DFT results

Task: estimate the PET-MAD-S 1.6 (machine-learned potential) result for MoN2Ti3 (Imm2, no. 44).
Answer: bulk modulus 205 GPa

Q: What does PET-MAD-S 1.6 (machine-learned potential) give for O4TaW (Cmmm, no. 65)?
A: The bulk modulus is 277 GPa.